Nb4HfC3 (No. 194) | PET-MAD-S 1.6 (machine-learned potential) | shear modulus (VRH average): 88.97 GPa | polycrystalline Young's modulus (Hill): 230.3 GPa | C11: 341.2 GPa | C12: 118.8 GPa | C13: 109.4 GPa | C33: 322.8 GPa
PtRb2H6 (No. 225) | sX-LDA | computed direct gap Eg,dir: 4.261 eV
Rb7CsAs2I2 (No. 6) | r2SCAN meta-GGA | ΔE_mix vs. R-3m Cs4AsI and R-3m Rb4AsI: 6.119 meV atom⁻¹
Pd8Pt(001) surface (No. 139), 3.9 Å film | r2SCAN meta-GGA | surface energy σ: 1.79 J/m²
Cu3Ni2Mg (No. 191), Li_Mg center, 1 in 6 | MS-PBEl | electronic density of states near the Fermi level (within about 0.4 eV): 0.797 states/eV per atom
Ti2GeO6 (No. 15) | DFT (PBEsol) | closest atom–atom distance: 1.748 Å
Cu2SrSiS4(100) surface (No. 121), 15.3 Å film | PET-OMAD-S (machine-learned potential) | surface energy σ: 0.39 J/m²
Al8CuPt2Rh (No. 89), Ga_Al center, 1 in 16 | MS1 | electronic density of states near the Fermi level (within about 0.4 eV): 0.389 states/eV per atom
Sr2Ba3Sb3 (No. 193) | optB88-vdW | electronic density of states near the Fermi level (within about 0.4 eV): 0.382 states/eV per atom
GaB4As2P2Sb (No. 1) | PET-OMAD-S (machine-learned potential) | K0: 121 GPa
MgAl2O4 (Cmcm) | MVS | computed largest energy gap near the Fermi level: 6.519 eV | computed energy gap between occupied and unoccupied states: 6.519 eV
CuPdHfSi2(100) surface (No. 119), 5.6 Å film | HSE12s (remark: doubtful: it includes the strain energy of another functional's geometry) | surface energy σ: 2.03 J/m²